First-principles data

Mg15Sb in P-6m2, Mg-site Ag (AgMg) (site 2 of 5), site fraction 1/45 / DFT-PBEsol / substitutional energy -0.38 eV